DFT results

beta-BeO, (001) biaxial strain, ε = -1% by PBEsol (remark: without LO-TO splitting) → highest-frequency Γ mode without LO–TO splitting 971 cm^-1 [observed: unstrained BeO (bromellite, P63mc): highest zone-centre phonon 1097 cm⁻¹ (Raman)]
Si5CSn4 (space group R3m), 3 GPa by r2SCAN → computed E_g 0.00 eV